Computed values

Formula & Space group & Theory & Remark & Calculated least direct gap [eV] & Calculated band gap with spin-orbit coupling [eV] & Calculated least direct gap with spin-orbit coupling [eV] \\
\hline
HoErAc$_{2}$O$_{6}$ & P2$_{1}$/c & HSE & 4f levels left out & 5.93 & 5.79 & 5.87 \\